Computed values

compound	space group	system	theory	remark	average outward breathing displacement of the defect's nearest neighbours [Å]	maximum change in position of a host atom [Å]
In₄Sn₅	I4/mmm	neutral vacancy on the Sn sublattice (next to 8 In and 4 Sn), supercell of 27 atoms	DFT-r2SCAN	-	-0.057	0.058
ScSbSeTe₂	C2/m	neutral vacancy on the Te sublattice (next to 3 Sb), supercell of 30 atoms	r2SCAN+D3(BJ)	-	-0.195	0.318
Pd3Se	P1	neutral Pd vacancy (9-fold site), 32-atom cell	DFT-r2SCAN	-	0.022	0.266
Ba₃Pd₄Au₄	I4̄2m	neutral vacancy on the Au sublattice, supercell of 33 atoms	DFT-r2SCAN	-	-0.019	0.541
HfNiAl₅	P4/mmm	neutral vacancy on the Ni sublattice, supercell of 28 atoms	DFT-r2SCAN	-	-0.051	0.055
In4Ga2AsSb5	P3m1	neutral Sb-on-In antisite (site 1 of 4), 36-atom cell	DFT-r2SCAN	-	0.133	0.237
AuCu₃Sn₄	P3̄m1	neutral Cu-on-Au antisite, supercell of 48 atoms	DFT-r2SCAN	-	-0.088	0.099
W₇Mo₅	Cmmm	neutral W-on-Mo antisite (site 2 of 3), supercell of 24 atoms	DFT-r2SCAN	-	0.002	0.003
Ta₂NbVO₁₀	Amm2	neutral Nb-on-Ta antisite (site 1 of 2), supercell of 28 atoms	DFT-HSE06	-	-0.003	0.016
La₂Ni₂Sn	P4/mbm	neutral vacancy on the Ni sublattice, supercell of 30 atoms	DFT-r2SCAN	-	0.055	0.211
CaCuIn₄	P2₁/m	neutral vacancy on the Cu sublattice, supercell of 24 atoms	DFT-PBEsol	-	-0.097	0.253
melilite-type Sr₂MnSi₂O₇	-	neutral vacancy on the O sublattice (site 1 of 3), supercell of 48 atoms	DFT-r2SCAN	-	-0.282	0.321
CsCdCl2Br	P4/mmm	neutral Cl vacancy, 40-atom cell	DFT-r2SCAN	-	0.177	0.240
Hf2Pd	Fd-3m	neutral Hf vacancy (6-fold site), 24-atom cell	DFT-r2SCAN	-	-0.059	0.078
inverse Heusler Mn₂CoSb	-	neutral Mn-on-Co antisite, supercell of 32 atoms	DFT-r2SCAN	doubtful: the cell may not be fully relaxed	0.069	0.105
La₅Ru₂Sn	Fmmm	neutral Ru-on-La antisite (site 3 of 3), supercell of 32 atoms	DFT-PBEsol	-	-0.123	0.798
TaSi₂C₃	Cm	neutral C-on-Si antisite (site 4 of 4), supercell of 36 atoms	DFT-r2SCAN	-	-0.228	0.343
Ca2Ir4ZnGa3	P-4m2	neutral Ir vacancy (site 2 of 3), 40-atom cell	DFT-r2SCAN	-	-0.122	0.155
Rb2CdSnTe4	I-42m	neutral Cd vacancy, 32-atom cell	DFT-r2SCAN	-	0.159	0.201
WMo₂SnS₈	P3m1	neutral vacancy on the S sublattice (site 2 of 8), supercell of 36 atoms	rVV10	-	0.043	0.147
ordered Mg₀.₂Zn₀.₈	C2/m	neutral vacancy on the Zn sublattice, supercell of 30 atoms	DFT-r2SCAN	-	-0.049	0.614
GdCo₂Si₂	I4/mmm	neutral Co-on-Si antisite, supercell of 40 atoms	DFT-PBEsol	-	-0.042	0.055
Mg₂Ga	P31m	neutral vacancy on the Mg sublattice (13-fold site), supercell of 54 atoms	DFT-r2SCAN	-	-0.022	0.213
Y₃RhPd₂In₂Sn	Cm	neutral Rh-on-Pd antisite, supercell of 27 atoms	DFT-r2SCAN	-	-0.034	0.060